{"formula": "fcc Ar", "sg": "Fm-3m, cubic", "case": "biaxial ε∥ = -0.8%, (111) plane", "xc": "rVV10", "remark": "doubtful", "harmonic mean of the directional hole effective masses [mₑ]": 2.247}
{"formula": "POF", "sg": "P2₁, monoclinic", "xc": "GLLB-SC", "harmonic mean of the directional hole effective masses [mₑ]": 1.371}
{"formula": "C₁₀H₄As₂S₂", "sg": "P2₁/c, monoclinic", "xc": "rVV10", "remark": "doubtful", "harmonic mean of the directional hole effective masses [mₑ]": 4.091}
{"formula": "C₁₄H₁₈Br₂At₂N₂", "sg": "P-1, triclinic", "case": "uniaxial strain ε = +1.5% along [100]", "xc": "PBEsol", "remark": "doubtful", "harmonic mean of the directional hole effective masses [mₑ]": 3.732}
{"formula": "3C-SiC", "experiment": "hole mass = 0.45 m_e (3C)", "xc": "AM05", "harmonic mean of the directional hole effective masses [mₑ]": 0.493}
{"formula": "N", "sg": "C2/m, monoclinic", "case": "at 1 GPa", "xc": "HLE16", "remark": "doubtful", "harmonic mean of the directional hole effective masses [mₑ]": 6.209}
{"formula": "CrSCl", "sg": "Pmmn", "case": "+1% biaxial strain in the (001) plane", "xc": "rev-vdW-DF2", "remark": "doubtful: the gap is so narrow that the bands may be inverted", "harmonic mean of the directional hole effective masses [mₑ]": 0.373}
{"formula": "Al₅InP₂As₄", "sg": "P3m1, trigonal", "case": "uniaxial strain ε = +1% along [1-100]", "xc": "PBEsol", "harmonic mean of the directional hole effective masses [mₑ]": 0.268, "elastic strain energy [meV atom⁻¹]": 0.727, "uniaxial normal stress (compression negative) [GPa]": 1.034}
{"formula": "C₁₆H₁₀CdN₄O₂", "sg": "P-1, triclinic", "xc": "LDA", "harmonic mean of the directional hole effective masses [mₑ]": 2.510}
{"formula": "Cs₂H₂SSe", "sg": "P-1, triclinic", "xc": "r²SCAN", "remark": "doubtful", "harmonic mean of the directional hole effective masses [mₑ]": 1.193}
{"formula": "C₁₄H₈N₂", "sg": "P2₁, monoclinic", "xc": "r²SCAN+rVV10", "remark": "doubtful: this method may have relaxed the cell to another structure than the given one", "harmonic mean of the directional hole effective masses [mₑ]": 2.939}
{"formula": "wurtzite GaP", "sg": "P6₃mc, hexagonal", "case": "+3.38% shear deformation between [1-100] and [11-20]", "experiment": "unstrained GaP (F-43m): hole mass = 0.5 m_e (mean value)", "xc": "PBEsol", "harmonic mean of the directional hole effective masses [mₑ]": 0.259, "elastic strain energy [meV atom⁻¹]": 3.832, "σ_shear [GPa]": 1.805}
{"formula": "InAlO3", "sg": "R3c", "case": "-1.5% biaxial strain in the (0001) plane", "xc": "SCAN", "harmonic mean of the directional hole effective masses [mₑ]": 2.148, "elastic strain energy [meV atom⁻¹]": 8.394, "average in-plane stress (tensile positive) [GPa]": -8.108}
{"formula": "Rb₂Al₂BiAsH₂", "sg": "Pm, monoclinic", "xc": "PBEsol", "remark": "doubtful", "harmonic mean of the directional hole effective masses [mₑ]": 0.269}
{"formula": "In2Si4O11", "sg": "P-1", "xc": "rev-vdW-DF2", "remark": "doubtful", "harmonic mean of the directional hole effective masses [mₑ]": 6.206}
{"formula": "HfZrPdS₆", "sg": "P1, triclinic", "case": "biaxial ε∥ = +1%, (010) plane", "xc": "rev-vdW-DF2", "harmonic mean of the directional hole effective masses [mₑ]": 0.628, "elastic strain energy [meV atom⁻¹]": 1.637, "average in-plane stress (tensile positive) [GPa]": 1.132}
{"formula": "C₂₂H₂₄S₂", "sg": "P-1, triclinic", "xc": "LDA", "remark": "doubtful", "harmonic mean of the directional hole effective masses [mₑ]": 4.363}
{"formula": "Mg₅HgS₄Te₂", "sg": "P3m1, trigonal", "xc": "PBEsol", "harmonic mean of the directional hole effective masses [mₑ]": 0.445, "Voigt–Reuss–Hill shear modulus [GPa]": 13.93, "VRH-averaged elastic modulus E [GPa]": 38.13, "elastic tensor component C11 [GPa]": 70.57, "elastic tensor component C12 [GPa]": 40.21}
{"formula": "CsYS2", "sg": "R-3m", "xc": "PBEsol", "harmonic mean of the directional hole effective masses [mₑ]": 0.550}
{"formula": "Li₃AsO₄", "sg": "P-43n, cubic", "case": "biaxial ε∥ = +3%, (001) plane", "xc": "r²SCAN", "harmonic mean of the directional hole effective masses [mₑ]": 1.878, "median ħω of optical transitions [eV]": 10.71, "elastic strain energy [meV atom⁻¹]": 8.054, "average in-plane stress (tensile positive) [GPa]": 4.275}
{"formula": "Na₂NiO₂", "sg": "Immm, orthorhombic", "xc": "PBEsol", "harmonic mean of the directional hole effective masses [mₑ]": 3.494}
{"formula": "BaCa2CdSi2O8", "sg": "P-3m1", "xc": "r²SCAN", "remark": "doubtful", "harmonic mean of the directional hole effective masses [mₑ]": 2.682}
{"formula": "Cu2HgSiS2TeSe", "sg": "P1", "xc": "optB88-vdW", "remark": "doubtful", "harmonic mean of the directional hole effective masses [mₑ]": 0.713}
{"formula": "LiNbRhGa", "sg": "F-43m, cubic", "xc": "LDA", "harmonic mean of the directional hole effective masses [mₑ]": 0.248}
{"formula": "PbZn₇O₈", "sg": "P3m1, trigonal", "xc": "PBEsol", "harmonic mean of the directional hole effective masses [mₑ]": 2.309}
{"formula": "Pb₅S₂SeTe₂", "sg": "R-3m, rhombohedral", "xc": "TPSS", "harmonic mean of the directional hole effective masses [mₑ]": 0.147}
{"formula": "MgSn₂ZnTe₄", "sg": "Pmm2, orthorhombic", "xc": "SCAN", "harmonic mean of the directional hole effective masses [mₑ]": 0.412}
{"formula": "cinnabar-type HgSe", "case": "+2.4% shear deformation between [11-20] and [1-100]", "experiment": "unstrained HgSe (zinc blende, F-43m): hole mass = 0.78 m_e", "xc": "rev-vdW-DF2", "harmonic mean of the directional hole effective masses [mₑ]": 0.869, "median ħω of optical transitions [eV]": 2.926, "elastic strain energy [meV atom⁻¹]": 0.714, "σ_shear [GPa]": 0.360}
{"formula": "C₄H₄N₂O₃", "sg": "P-1, triclinic", "case": "at 1.5 GPa", "xc": "r²SCAN+D4", "harmonic mean of the directional hole effective masses [mₑ]": 3.357}
{"formula": "BaCu2TiS4", "sg": "I222", "case": "at 1.5 GPa", "xc": "PBEsol", "harmonic mean of the directional hole effective masses [mₑ]": 0.336}
{"formula": "LiS", "sg": "P6₃/mmc, hexagonal", "case": "biaxial ε∥ = +1.5%, (0001) plane", "xc": "TPSS", "harmonic mean of the directional hole effective masses [mₑ]": 0.908}
{"formula": "ZrSnPtS₆", "sg": "P3m1, trigonal", "case": "biaxial ε∥ = +0.5%, (0001) plane", "xc": "MVS", "harmonic mean of the directional hole effective masses [mₑ]": 1.948}